| crystal | symmetry | theory | result |
|---|---|---|---|
| TiTaMo6 | P4/mmm, tetragonal | SevenNet-l3i5 (machine-learned potential) | lowest optical phonon at the zone centre (negative if imaginary) 109.5 cm⁻¹ |
| AgNiF4 | Cmmm | PBE+U | magnetic moment 0.2 μB per atom |